Simulation summary

When the reaction CH3* → CH2* + H* (decomposition of an adsorbed fragment; the group's H moves to a surface N atom that is three or more bonds from its site, and its C atom bonds to a surface Ga atom that is two bonds from its site) at two bonded surface atoms (Ga-CH3 and N-H) on otherwise uncovered (10-10) surface of GaN (lateral cell area of 1.32 nm²) is calculated with r²SCAN+rVV10 (remark: this method missed its lab check on barriers), the activation energy barrier (Ea) is 2.32 eV and the reverse activation barrier Ea(rev) is 2.16 eV.
We ran DFT (r2SCAN) on an H atom (neighbours In at 1.75 Å (which has 4 O), Zn at 1.99 Å (3 O); nearest O at 2.54 and 2.60 Å) at an O vacancy holding one H (charge -1; as H on metal; the missing O was bonded to 3 In and 1 Zn; nearest metals Zn at 1.6 Å, In at 2.0 Å, In at 2.3 Å, In at 2.5 Å and Ga at 3.6 Å) in amorphous InGaZnO4 (remark: such values missed their lab check, which had only other elements; a learned potential made the glass; metals trap two of the electrons, and in HSE06 such forms are almost never as stable as charge +1) and found that its electric quadrupole coupling constant C_Q of the ²H nucleus is 0.053 MHz and its quadrupolar asymmetry parameter ηQ is 0.17.
When an N atom (bonded to 2 H and N, and to Hf of the surface) of intact adsorbed N2H4 on amorphous HfO2 surface at a coverage of 6.7 OH per nm² (surface concentration Γ = 0.84 nm⁻²) is calculated with r²SCAN+rVV10 (remark: one small patch, and a learned potential made the glass), the r(N-H) is 1.02 Å, the N–N bond length is 1.44 Å, the length of the N-Hf bond to the substrate is 2.48 Å and the height above the topmost non-hydrogen atom of the adsorbate-free surface is -1.3 Å.
When Rh on Si's site in beta-Si3N4 in P63/m (charge +1, atom: N with 2 Si at 1.75 to 1.76 Å and 1 Rh at 1.82 Å, 1.8 Å from the defect) is calculated with r²SCAN ΔSCF (remark: such values missed their lab check; less sure, as charge may have moved towards the hole), the nitrogen 1s core-electron binding energy minus its value at the same site in the defect-free lattice is 1.08 eV, the ΔEB(N 1s) relative to the perfect-crystal N site average is 0.78 eV and the screening contribution to the N 1s binding-energy shift with respect to the corresponding site in the pristine crystal is -1.23 eV.
When the loss of O⁻ from POI on gas-phase electron attachment to leave neutral PI is calculated with PBE0-D3(BJ)//ωB97X-D3(BJ) (remark: not checked against measurements), the thermochemical onset at 0 K is 4.68 eV.
We ran r²SCAN ΔSCF on r²SCAN+rVV10 geometries on an N atom (in C6H18HfN3; bonded to 2 C and Hf, and to Ti of the surface) of the adsorbed product of the step Hf(NMe2)4 → Hf(NMe2)3* + NMe2* on bare rutile-phase TiO2 (110) substrate (surface concentration Γ = 0.87 nm⁻²) (remark: its lab check passed, but had no case like this; the product may have lower forms) and found that its N 1s BE (vs. E_vac of the adsorbate-free surface, one-point calibration to experiment) is 403.91 eV.
We ran DFT (r2SCAN) on Cu substituting for Al at the Σ5 (210)[001] symmetric tilt grain boundary in L1_2-Al3Sc (1 solute atom per 1.12 nm²) (remark: not checked against measurements) and found that its E_seg at the most stable segregation site, relative to a substitutional site in bulk Al3Sc (negative if bound) is -0.63 eV.
When the loss of F⁻ from RuF3(NH2) on gas-phase electron attachment to leave neutral RuF2(NH2) is calculated with PBE0-D3(BJ)//ωB97X-D3(BJ) (remark: not checked against measurements; a ground state's spin is unsure), the thermochemical onset at 0 K is 0.36 eV.
When the reaction Ir(acac)(CO)* → Ir(CO)* + acac* on Si-terminated IrSi(011) (axes b < a < c) (acac: acetylacetonate) is calculated with rev-vdW-DF2 (remark: this method missed its lab check; the barrier may be far too high, as the path may not begin at the reactant's lowest pose), the reaction barrier measured from the adsorbed reactant is 1.56 eV.
When an O atom (bonded to 1 In and 3 Ga; 2.95 Å from the defect) at an O vacancy (charge 0; the missing O was bonded to 1 In, 1 Ga and 1 Zn; nearest metals Ga at 1.6 Å, Zn at 1.6 Å, In at 2.0 Å, In at 3.5 Å and Ga at 3.6 Å) in amorphous In-Ga-Zn oxide (In:Ga:Zn = 2:1:2) is calculated with DFT (r2SCAN) (remark: not checked against measurements; a learned potential made the glass; with the core hole its sign may differ), the O 1s XPS binding energy shift (initial-state approximation) referenced to the mean of all O sites in the defect-free film is 0.36 eV and the initial-state O 1s core-level binding energy shift relative to the same atom in the defect-free structure is -0.04 eV.
When the magnesium–hydrogen complex (Mg(Al)–H(i)) in wurtzite AlN in P6_3mc (charge 0, atom: N with 1 H at 1.03 Å, 3 Al at 1.95 to 1.96 Å and 1 Mg at 2.13 Å, 1.0 Å from the defect) is calculated with HSE06 ΔSCF on r²SCAN geometries (remark: such values missed their lab check), the binding-energy shift of the N 1s photoemission peak from its position in the defect-free material is 1.55 eV.
When the reaction C2H5O* + H2O → EtOH + OH* at a full inhibitor layer of ethanol (bound by EtOH → C2H5O* + ½ H2; 6.7 per nm²) on pristine W(110) (slab cell with a surface area of 1.48 nm²) is calculated with RPBE//r²SCAN+rVV10 (remark: r2SCAN+rVV10 missed its lab check on layers' densities and losses; includes a rearrangement of the surface), the activation barrier from the adsorbed state is 0.00 eV.
When the elementary step CHCCHCCHCHO* + O* → CHCCHCCHCO* + OH* on Ru(0001) is calculated with rev-vdW-DF2 (remark: this method missed its lab check), the transition-state energy relative to the separately adsorbed reactants is 1.54 eV.
When gaseous RhH(CO) (name: carbonylhydridorhodium) is calculated with ωB97X-D3(BJ), the q_Hirshfeld(Rh) is 0.18 e, the q_Hirshfeld(H) is -0.07 e and the Hirshfeld charge on the CO ligand is -0.11 e.
We ran r²SCAN + transition-state theory with r²SCAN vibrations on a silicon vacancy (VSi) in orthorhombic Ru2Si in Pnma (remark: this method missed its lab check on diffusion in compounds; its lowest form is Ru vacancy plus Ru on Si's site) and found that its log10 of the defect diffusion coefficient along the b axis in cm²/s at 300 °C is -19.0.
When the saddle point for the gas-phase RhCl3 + SiH4 → Rh(SiH3)Cl2 + HCl silylation reaction (reaction path with spin multiplicity 3) is calculated with ωB97X-D3(BJ), the magnitude of the imaginary wavenumber is 474 cm⁻¹, the additional inter-reactant Rh–H bond distance is 1.54 Å, the Mayer bond order of the additional Rh–H bond between the two reactants is 0.62, the additional inter-reactant Cl–Si bond distance is 2.91 Å, the Mayer bond order of the additional Cl–Si bond between the two reactants is 0.12 and the Hirshfeld charge of the first reactant fragment is -0.14 e.
We ran rev-vdW-DF2 on Ni(CH2CHCH2) adsorbed on Ni-terminated δ-Ni2Si(100) (axes b < a < c) and found that its shortest Ni–Si bond length between adsorbate and surface is 2.23 Å, its shortest bond from adsorbate Ni to surface Ni is 2.39 Å, its shortest C–Ni bond length between adsorbate and surface is 2.04 Å, its Ni–C bond distance in the adsorbate is 1.98 Å, its longest C–H bond in the adsorbed species is 1.13 Å and its r_max(C–C), adsorbate-internal bonds is 1.47 Å.
When a near-interface Si dangling bond with two C and one N back-bonds at nitrided SiO$_{2}$ on 4H-SiC(11$\bar{2}$0) (0.6 Å into the 4H-SiC from interface 2, total charge 0, reaction: Si-H + HF → Si-F + H2) is calculated with r²SCAN+rVV10 + transition-state theory with a kT/h prefactor (remark: one path at one site in one model; not checked against measurements), the log10 of the ZPE-corrected forward rate constant in s⁻¹ at 125 °C is -2.3, the log10 of the ZPE-corrected forward rate constant in s⁻¹ at 400 °C is 4.1, the log10(k_rev/s⁻¹) with zero-point energy correction at 125 °C is -11.6 and the log10(k_rev/s⁻¹) with zero-point energy correction at 400 °C is -1.4.
We ran ωB97M-V//ωB97X-D3(BJ) on the gas-phase dissociative electron attachment e⁻ + SnF4(PH3) → SnF3(PH3)⁻ (as loosely held pieces) + F (remark: not checked against measurements) and found that its thermochemical onset at 0 K is 0.69 eV.
We ran ωB97M-V//r²SCAN+rVV10 on the reaction O-H* + TiCl4 → O-TiCl3* + HCl (first ligand exchange) on OH-terminated β-Ga2O3(010) with 5.8 terminal OH/nm² plus 5.8 bridging OH/nm² (lateral cell area of 1.37 nm²) (remark: r2SCAN+rVV10 missed its lab check on barriers; other bonds change too) and found that its ΔE‡ (from an intermediate) is 0.82 eV, its transition state energy with respect to the isolated reactants is -1.44 eV, its activation energy of the reverse reaction starting from an intermediate is 0.75 eV and its energetic span δE, max(Ej − Ei) with state j after state i, desorption included is 1.11 eV.
We ran CCSD(T)//ωB97X-D3(BJ) on the gas-phase ion-pair formation e⁻ + SiH2Cl → SiHCl⁺ + H⁻ + e⁻ (remark: not checked against measurements) and found that its thermochemical onset at 0 K is 10.94 eV.
When the reaction SiHCl3* → SiCl3* + H* on Si-terminated CoSi2(111) is calculated with RPBE//rev-vdW-DF2 (remark: not checked against measurements), the energy change of the surface reaction, each species adsorbed on its own is -0.66 eV.
We ran B3LYP-D4/C-PCM on the second intermediate in the aqueous cleavage of the Si-O bond of SiF3-OB(OH)3⁻ (a cluster model of borosilicate glass) by H3PO4 (3 further explicit waters, etchant at 1 mol/L, associative path; at this point: adduct) and found that its Si–O distance to the leaving group is 1.815 Å.
When diamond-structure Si (Fd-3m) in which Ga replaces 0.781% of the atoms (N_Ga = 3.9×10²⁰ cm⁻³) (without spin-orbit coupling, periodic arrangement of neutral dopant atoms, undoped bulk r2SCAN cell dimensions) is calculated with DFT (r2SCAN) (remark: the same calculation in HSE06 missed its lab check), the calculated shift in bandgap energy from the undoped to the doped crystal (host-like band edges) is -0.055 eV.